Calculated properties

Crystal; Case; Theory; Result
layered hexagonal GaN doped with 16.7 cat% B, held flat; clamped to the wurtzite phase's (0001) plane at 0% biaxial strain, one quasi-random Ga40B8N48 cell; r2SCAN+rVV10; "mean Bader charge of Ga 1.68 e; mean Bader charge of B 2.28 e; mean Bader charge of N -1.78 e"
layered hexagonal GaN doped with 4.17 cat% B, held flat; clamped to the wurtzite phase's (0001) plane at -1% biaxial strain, one quasi-random Ga46B2N48 cell; r2SCAN+rVV10; "mean Bader charge of Ga 1.70 e; mean Bader charge of B 2.29 e; mean Bader charge of N -1.72 e"
layered hexagonal GaN doped with 41.7 cat% Sc, held flat; clamped to the wurtzite phase's (0001) plane at -1% biaxial strain, one quasi-random Ga28Sc20N48 cell; r2SCAN+rVV10; "mean Bader charge of Ga 1.67 e; mean Bader charge of Sc 1.87 e; mean Bader charge of N -1.75 e"
zincblende GaN with 20.8% B cation substitution; stress-free, one quasi-random Ga38B10N48 cell; r2SCAN+rVV10; "mean Bader charge of Ga 1.65 e; mean Bader charge of B 2.20 e; mean Bader charge of N -1.76 e"
wurtzite GaN with Lu on 16.7% of the cation sites; (0001) film at 0% biaxial strain, one quasi-random Ga40Lu8N48 cell; r2SCAN+rVV10; "mean Bader charge of Ga 1.65 e; mean Bader charge of Lu 1.96 e; mean Bader charge of N -1.70 e"
zincblende GaN with 25% Lu cation substitution; stress-free, one quasi-random Ga36Lu12N48 cell; r2SCAN+rVV10; "mean Bader charge of Ga 1.62 e; mean Bader charge of Lu 1.93 e; mean Bader charge of N -1.70 e"
Mg/Nb co-doped rocksalt GaN with 4.17% Mg and 2.08% Nb on the cation sites; stress-free, one quasi-random Ga45Mg2NbN48 cell; r2SCAN+rVV10; "mean Bader charge of Ga 1.76 e; mean Bader charge of Nb 2.52 e; mean Bader charge of Mg 1.72 e; mean Bader charge of N -1.77 e"
Ca+Zr co-substituted GaN in the zinc blende structure (cation site fractions: Ca 25%, Zr 25%); stress-free, one quasi-random Ga24Ca12Zr12N48 cell; r2SCAN+rVV10; "mean Bader charge of Ga 1.59 e; mean Bader charge of Zr 2.24 e; mean Bader charge of Ca 1.44 e; mean Bader charge of N -1.71 e"
wurtzite GaN alloyed with Mg and Hf at 8.33% and 8.33% of the cation sites, respectively; (0001) film at +2% biaxial strain, one quasi-random Ga40Mg4Hf4N48 cell; r2SCAN+rVV10; "mean Bader charge of Ga 1.65 e; mean Bader charge of Mg 1.70 e; mean Bader charge of Hf 2.35 e; mean Bader charge of N -1.71 e"
zinc blende GaN with Zn on 8.33% of the cation sites and Nb on 4.17% of the cation sites; stress-free, one quasi-random Ga42Zn4Nb2N48 cell; r2SCAN+rVV10; "mean Bader charge of Ga 1.65 e; mean Bader charge of Nb 2.36 e; mean Bader charge of Zn 1.10 e; mean Bader charge of N -1.63 e"
Ga-doped, O-deficient tetragonal Hf0.5Zr0.5O2 (P42/nmc) with Ga on 6.25% of cation sites and compensating vacancies on 1.56% of O sites; clamped to the polar phase's (001) plane at -1% biaxial strain, in its own lowest orientation, one quasi-random Hf15Zr15Ga2O63 cell; r2SCAN+rVV10; "mean Bader charge of Ga 1.99 e; mean Bader charge of Hf 2.73 e; mean Bader charge of Zr 2.69 e; mean Bader charge of O -1.35 e"
wurtzite GaN; (0001) film at +3% biaxial strain; r2SCAN+rVV10; "mean Bader charge of Ga 1.66 e; mean Bader charge of N -1.66 e"
polar orthorhombic (Pca21) ZrO2 with Ga on 3.12% of the cation sites and Ta on 3.12% of the cation sites; stress-free, one quasi-random Zr30GaTaO64 cell; r2SCAN+rVV10; "mean Bader charge of Ga 2.01 e; mean Bader charge of Zr 2.69 e; mean Bader charge of Ta 3.04 e; mean Bader charge of O -1.34 e"
zincblende GaN with 8.33% Dy cation substitution; stress-free, one quasi-random Ga44Dy4N48 cell; r2SCAN+rVV10; "mean Bader charge of Ga 1.64 e; mean Bader charge of Dy 1.89 e; mean Bader charge of N -1.66 e"
Sc-doped wurtzite GaN with Sc on 33.3% of cation sites; (0001) film at +3% biaxial strain, one quasi-random Ga32Sc16N48 cell; r2SCAN+rVV10; "mean Bader charge of Ga 1.63 e; mean Bader charge of Sc 1.91 e; mean Bader charge of N -1.73 e"
rock salt Ga0.75Sc0.25N with Y on 12.5% of the cation sites; stress-free, one quasi-random Ga30Sc12Y6N48 cell; r2SCAN+rVV10; "mean Bader charge of Ga 1.66 e; mean Bader charge of Sc 1.92 e; mean Bader charge of Y 2.00 e; mean Bader charge of N -1.77 e"